Crystal; Space group; Case; Theory; Remark; Result
cubic BAs; No. 216; point defect Cl(As); G₀W₀@r2SCAN + r2SCAN relaxation energies; "not converged with the cell's size; not checked against measurements"; transition level above valence band (+2/+1) 0.49 eV
sapphire (Al₂O₃); -; point defect Rhᵢ, net spin 2 μB at charge +1 and 1 μB at charge 0; DD-r2SCAN; -; "transition level above valence band (+1/0) 6.96 eV; transition level below conduction band (+1/0) 3.19 eV"